Simulation summary

RPBE run on Li2ZnO4 (I41/amd) (remark: doubtful: it includes the strain energy of another functional's geometry) finished: formation energy = -0.38 eV per atom
PBE+U run on GdAgAl (P21/m) finished: formation energy = -0.39 eV per atom
GGA-PBEsol run on hafnium zirconate (P21212) finished: formation energy = -3.54 eV per atom
r2SCAN+D3(BJ) run on TlGaSeTe (R3m) finished: formation energy = -0.29 eV per atom
GGA-PBE run on TaNb3As2P2 (Cm) finished: formation energy = -0.84 eV per atom
GGA-PBEsol run on SbTaO4 (Cmmm) finished: formation energy = -2.07 eV per atom
LDA run on InGa2N3 (P3m1) (remark: doubtful: it includes the strain energy of another functional's geometry) finished: formation energy = -0.47 eV per atom
LDA run on SnSiC2 (P3m1) (remark: doubtful: it includes the strain energy of another functional's geometry) finished: formation energy = 0.45 eV per atom
GGA-PBEsol run on TaSbSe5 (Cmcm) finished: formation energy = 0.02 eV per atom
GGA-PBE run on NaFeNb2O6 (P4/mmm) finished: formation energy = -2.04 eV per atom
LAK run on ScAlSiO (R-3m) (remark: doubtful: it includes the strain energy of another functional's geometry) finished: formation energy = -1.54 eV per atom
MACE-MPA-0 (machine-learned potential) run on Mn2Ni5 (Immm) finished: formation energy = -0.03 eV per atom
rev-vdW-DF2 run on Sn3SO6 (P21/m) finished: formation energy = -1.49 eV per atom
PET-OMat-S (machine-learned potential) run on NbVReWS8 (Pmm2) (remark: doubtful: it includes the strain energy of another functional's geometry) finished: formation energy = -0.75 eV per atom
SevenNet-0 (machine-learned potential) run on ReSTe (P-6m2) (remark: doubtful: it includes the strain energy of another functional's geometry) finished: formation energy = -0.02 eV per atom
GGA-PBE run on MgZn2-type ZrRu2 (remark: doubtful: it includes the strain energy of another functional's geometry) finished: formation energy = -0.37 eV per atom
PET-OMat-S (machine-learned potential) run on MnCoS2 (R-3m) finished: formation energy = -0.35 eV per atom
LAK run on Ru2Ga3 (P63/mmc) (remark: doubtful: it includes the strain energy of another functional's geometry) finished: formation energy = -0.09 eV per atom
rSCAN run on Sc2Ga2SiO8 (C2/m) (remark: doubtful: it includes the strain energy of another functional's geometry) finished: formation energy = -2.93 eV per atom
GGA-PBE run on In3O4Cl (P4/mmm) finished: formation energy = -1.19 eV per atom
LDA run on GeSiS2Se2 (P1), P1 chemical order, 58% hetero-pairs finished: formation energy = -0.43 eV per atom
GGA-PBE run on WMoS4, nanosheet finished: formation energy = -0.72 eV per atom
GGA-PBEsol run on Sr2HfSnO6 (P4/mmm) finished: formation energy = -2.84 eV per atom
PET-OMat-S (machine-learned potential) run on WReS4, nanosheet finished: formation energy = -0.61 eV per atom